Calculated properties

When NH₄WO₃ (P4̄m2, No. 115) is calculated with r2SCAN, the density is 6.68 g/cm3, the E_compound − E_competing phases is 48 meV atom⁻¹, the crystal binding energy relative to isolated atoms is 4.58 eV atom⁻¹ and the total density of states (TDOS) at EF is 0.11 per eV per atom. We ran PBEsol on NiBe₂ (Fd3̄m, No. 227) and found that its density is 5.15 g/cm3, its E_compound − E_competing phases is 51 meV atom⁻¹ and its total density of states (TDOS) at EF is 0.62 per eV per atom. Experimentally, CsF (B1, Fm-3m) has a density of 4.5 g/cm³. Experimentally, CsF (Fm-3m) has a cohesive energy of 164.5 kcal/mol. We ran r2SCAN on CsF (P6₃/mmc, No. 194) and found that its density is 4.72 g/cm3, its E_compound − E_competing phases is 8 meV atom⁻¹ and its crystal binding energy relative to isolated atoms is 3.63 eV atom⁻¹. When Ba₂OSe (Pnma, No. 62) is calculated with r2SCAN+rVV10, the density is 5.36 g/cm3, the E_compound − E_competing phases is 34 meV atom⁻¹ and the crystal binding energy relative to isolated atoms is 5.08 eV atom⁻¹. We ran r2SCAN on ordered Ba₀.₅Sr₀.₅C₂ (Cmmm, No. 65) and found that its density is 3.49 g/cm3 and its E_compound − E_competing phases is 71 meV atom⁻¹. When TaO2 (phase not stated) is measured, the density is 10 g/cm³ (tetragonal). We ran r2SCAN on TaO₂ (Pca2₁, No. 29) and found that its density is 11.25 g/cm3, its E_compound − E_competing phases is 196 meV atom⁻¹, its crystal binding energy relative to isolated atoms is 7.24 eV atom⁻¹ and its total density of states (TDOS) at EF is 0.30 per eV per atom. When CdZnSb2 (Pca21) is calculated with r2SCAN, the density is 6.52 g/cm3, the E_compound − E_competing phases is 3 meV atom⁻¹ and the crystal binding energy relative to isolated atoms is 2.00 eV atom⁻¹. When Fe₂CoNi (Fm3̄m, No. 225) is calculated with r2SCAN, the density is 8.31 g/cm3, the E_compound − E_competing phases is 89 meV atom⁻¹, the crystal binding energy relative to isolated atoms is 4.74 eV atom⁻¹ and the total density of states (TDOS) at EF is 1.28 per eV per atom. We ran r2SCAN on YCuGaSi (Cmcm, No. 63) and found that its density is 5.95 g/cm3, its E_compound − E_competing phases is 9 meV atom⁻¹, its crystal binding energy relative to isolated atoms is 4.56 eV atom⁻¹ and its total density of states (TDOS) at EF is 0.25 per eV per atom. In the lab, SnO2 (P42/mnm) shows a cohesive energy of 330 kcal/mol (atomization energy per formula unit). In the lab, SnO2 (cassiterite, P42/mnm) shows a density of 6.9 g/cm³ (specific gravity). When SnO2 (C2/m) is calculated with r2SCAN, the density is 6.68 g/cm3, the E_compound − E_competing phases is 41 meV atom⁻¹ and the crystal binding energy relative to isolated atoms is 4.81 eV atom⁻¹. We ran r2SCAN+rVV10 on Ca₉Zr₅Sn₄N₁₈ (C2/m, No. 12) and found that its density is 5.42 g/cm3, its E_compound − E_competing phases is 40 meV atom⁻¹ and its crystal binding energy relative to isolated atoms is 5.46 eV atom⁻¹. We ran r2SCAN on WC-type HfS and found that its density is 10.22 g/cm3, its E_compound − E_competing phases is -153 meV atom⁻¹, its crystal binding energy relative to isolated atoms is 6.39 eV atom⁻¹ and its total density of states (TDOS) at EF is 0.06 per eV per atom.